Computed values

K2YBiTe4 (P2/m)
functional: r²SCAN
lowest optical phonon frequency at Γ (imaginary shown as negative): 40.00 1/cm
mean electronic dielectric constant ε∞: 7.545
polarization-averaged long-wavelength refractive index: 2.747

SrPd₂P₄ (I4/mmm, #139)
functional: GGA-PBEsol
elastic constant C33: 153.6 GPa
elastic constant C44: 27.80 GPa
polycrystalline Poisson's ratio ν (Hill average): 0.348
longitudinal sound velocity vl (polycrystalline): 5.363 km s⁻¹
polycrystalline shear wave velocity: 2.586 km s⁻¹
ΘD (elastic): 324.6 K

SrMgAg₂Si₂ (P3̄m1, #164)
functional: GGA-PBEsol
bulk modulus K: 69 GPa

Mn₂Ge (P6₃/mmc, #194), +0.5% isotropic strain within the (0001) plane
functional: PBEsol+DMFT
long-time d-shell moment in the paramagnet (maximum over sites): 3.281 Bohr magnetons
largest instantaneous d-shell moment m_inst: 3.493 Bohr magnetons